{"compound": "Ge2MoO6Si", "space_group": "R3, rhombohedral", "method": "DFT (r2SCAN)", "magnetization M [Bohr magnetons per atom]": 0.20}
{"compound": "Cu3Ni", "space_group": "Pm-3m, cubic", "system": "with the lattice vectors of NiPt3", "method": "r2SCAN+SOC", "magnetization M [Bohr magnetons per atom]": 0.01}
{"compound": "Br5CrLi2O", "space_group": "Cm, monoclinic", "method": "DFT (r2SCAN)", "magnetization M [Bohr magnetons per atom]": 0.11}
{"compound": "B2Mn3Pd", "space_group": "Fmm2, orthorhombic", "method": "hybrid DFT (HSE06)", "magnetization M [Bohr magnetons per atom]": 1.90}
{"compound": "FePbRh2", "space_group": "I4/mmm, tetragonal", "method": "GAM", "magnetization M [Bohr magnetons per atom]": 1.02}
{"compound": "Ag2AuCoO4", "space_group": "Pm, monoclinic", "method": "r2SCANh", "remark": "doubtful: it relaxed to a cell whose proportions differ from the given one's by over 8%", "magnetization M [Bohr magnetons per atom]": 0.00}
{"compound": "BaO6RhSi", "space_group": "P312, trigonal", "method": "DFT (r2SCAN)", "magnetization M [Bohr magnetons per atom]": 0.32}
{"compound": "FeO6Pb2W", "space_group": "Fm-3m, cubic", "system": "with the lattice vectors of Ba2FeWO6", "method": "DFT (PBEsol)", "magnetization M [Bohr magnetons per atom]": 0.40}